Computed values

Formula, Symmetry, Case, Theory, Remark, Result
LaMnPS, P4/nmm, at 12 GPa, GGA-PBEsol, -, net magnetization 0.42 μB/atom
Mg3S2Te, "P3m1, No. 156", -, LDA, -, effective mass of electrons 0.23 mₑ
ScAlN2, P4/mmm, -, rSCAN, -, Voigt–Reuss–Hill shear modulus 185.4 GPa; E_Hill 440.0 GPa; elastic stiffness coefficient c11 507.0 GPa; elastic stiffness coefficient c12 55.83 GPa; elastic stiffness coefficient c13 141.3 GPa
PbGeSi4N8, "I-4, No. 82", -, GFN1-xTB (tight binding), -, elastic stiffness coefficient c13 118.7 GPa; elastic stiffness coefficient c33 238.6 GPa; elastic stiffness coefficient c44 92.58 GPa; polycrystalline Poisson's ratio ν (Hill average) 0.291; longitudinal sound velocity vl (polycrystalline) 7.179 km/s; transverse acoustic velocity vT in polycrystalline form 3.896 km/s
Cd2SeTe, "P3m1, No. 156", -, rSCAN, -, calculated band-gap energy 0.63 eV
silver phosphate (Ag3PO4), "C2/c, No. 15", (010)-plane biaxial strain: +1%, GGA-PBE, -, effective mass of electrons 0.59 mₑ
half-Heusler BiNiY, "F-43m, No. 216", (001)-plane biaxial strain: +3%, GGA-PBEsol, without LO-TO splitting, highest phonon wavenumber at q = 0 (without LO–TO splitting) 180 cm-1
Al4PSb2As, Pmm2, -, PET-MAD-S 1.6 (machine-learned potential), without LO-TO splitting, highest phonon wavenumber at q = 0 (without LO–TO splitting) 382 cm-1